RPBE ΔSCF on r²SCAN+rVV10 geometries gives a C atom (bonded to 2 H, O and C) of intact adsorbed EtOH on bare Cu(100) (coverage 0.99 per nm²) a C 1s core-level binding energy relative to EF (calibrated against one experimental peak) of 286.58 eV.
r²SCAN+rVV10 gives a (110)-stacked superlattice of perovskite-structured SrTiO3 and CaTiO3 (alternating 1 and 1 cation layers, zero stress, space group P42mc, pseudocubic axes with a ≤ b) (remark: not checked against measurements; the cell is polar, so this may be a frozen ferroelectric's response; omits the quantum motion that keeps real SrTiO3 non-polar) a formal-charge ionic polarization of 25.2 μC/cm².
B3LYP-D4/C-PCM gives transition state 2 of the aqueous-phase Sn(OH)3-OSn(OH)3 + HF reaction (Sn–O scission, cluster model of SnO2) (3 further explicit waters, etchant at 1 mol/L, a path on which the metal first binds the new group; at this point: Sn-O breaks) a r(Sn–O_leaving) of 3.132 angstrom and an imaginary-mode frequency νi (magnitude) of 57 cm-1.
r2SCAN gives an In atom (bonded to 5 O; 3.99 Å from the defect) at an O vacancy holding one H (charge -1; as H on metal; the missing O was bonded to 2 In, 1 Ga and 1 Zn; nearest metals Zn at 1.8 Å, In at 1.8 Å, Zn at 2.5 Å, In at 2.7 Å and In at 3.5 Å) in amorphous oxide with a metal composition of In:Ga:Zn = 4:1:1 (remark: not checked against measurements; a learned potential made the glass; it may ionize in a larger cell; metals trap two of the electrons, and in HSE06 such forms are almost never as stable as charge +1; without the cell's charged background, about 0.2 eV higher per unit of positive charge; with the core hole its sign may differ) an In 1s binding energy shift without final-state effects, relative to the In average in the defect-free film of 0.28 eV and an initial-state indium 1s core-electron binding energy minus that of the same atom without the defect of 0.24 eV.